DFT results

ZrSn2S5Se in P3m1, no. 156, +1.6% (0001) biaxial strain, out-of-plane dimension fixed by HSE06+D3(BJ) → theoretical bandgap energy 1.5 eV